- zinc-blende ZnS [F-43m], Co substituting for Zn, 25% Co: hybrid DFT (HSE06) net spin moment of the cell 3 μB, largest spin moment on one atom 2.596 μB
- ordered PbSnS1.5Se0.5 [R-3m], (10-10)-oriented surface, film 3.6 angstroms in thickness: hybrid DFT (HSE06) electron affinity 3.86 eV
- M-type GdTaO4, Rh replacing Ta, 1 out of 4: hybrid DFT (HSE06) (remark: doubtful: it includes the strain energy of another functional's geometry) substitution energy 9.93 eV
- RaPo3 [P4/mbm]: PET-MAD-S 1.6 (machine-learned potential) (remark: without LO-TO splitting) top optical phonon 96 cm-1
- La2AlGe2 [P4/mbm]: DFT (PBEsol) density of states within about 0.4 eV of the Fermi level 0.496 states/eV per atom
- ordered MoS0.5Te1.5 [P-6m2], neutral S self-interstitial, 48-atom cell, chemical potentials of the pure elements: r2SCAN+rVV10 (remark: doubtful: the cells may differ in a second way, such as a distortion that only some of them made, so their differences needn't come from the stated change) defect formation energy 1.66 eV
- As2S2Se [P21/c]: DFT-LDA mean electron mass 0.56 m_e
- Y3Si4 [Cmcm], Ga replacing Si (next to 2 Si), 1 out of 16: DFT (r2SCAN) density of states within about 0.4 eV of the Fermi level 0.376 states/eV per atom
- K2ZrF6 [C2/c]: PET-MAD-S 1.6 (machine-learned potential) energy of formation -3.73 eV/atom
- CoPdNi4 [C2/m]: HSEsol computed band gap 0.00 eV
- BSe, Si replacing B in a sheet, 1 out of 32: DFT (r2SCAN) (remark: doubtful) work function 3.19 eV
- ZrMnGa5 [P4/mmm], Ta replacing Zr, 1 out of 4: PBEsol+DMFT largest lasting moment of a d shell in the paramagnet 1.064 μB, largest instantaneous moment of a d shell 2.175 μB
- Sc3Rh4Ga [R-3m], neutral Ga vacancy, cell size N_atoms = 32: HSE03 density of states within about 0.4 eV of the Fermi level 0.253 states/eV per atom
- MgAg3, (0001) film, about 7 Å thick, with Cd for the outermost Ag: HISS computed band gap 0.00 eV
- Fe2PtCo5Ni [Cm]: MACE-MPA-0 (machine-learned potential) energy of formation -0.03 eV/atom
- LuCu2Si2 [I4/mmm]: hybrid DFT (HSE06) (remark: doubtful: it includes the strain energy of another functional's geometry) energy of formation -0.56 eV/atom